First-principles data

cubic AlAs (aluminum arsenide) (space group F-43m, cubic), C_As at the Al core of the 30° Shockley partial dislocation, Burgers vector 1/6⟨112⟩, line along ⟨110⟩, glide plane (111), core structure: glide set, with its core atoms paired along the line, one defect per 16.1 Å of line / r²SCAN / nearest-neighbour distance of C in the bulk, charge state -1: 2.02 Å / Löwdin partial charge of C in the bulk for the -1 charge state: -1.05 e
cubic InP (indium phosphide) (space group F-43m, cubic), C_P at the In core of the 90° Shockley partial dislocation, Burgers vector 1/6⟨112⟩, line along ⟨110⟩, glide plane (111), core structure: glide set, with the double-period reconstruction, one defect per 16.7 Å of line / r²SCAN / shortest interatomic distance to C at the core in charge state +1: 2.15 Å / net atomic charge of C at the dislocation core from Löwdin population analysis, charge state +1: -0.85 e / distance from the dislocation core center to the most stable site, q = +1: 5.2 Å / excess Voronoi volume, in the undecorated dislocation core, of the lowest-energy site for defect charge +1: -1.9 %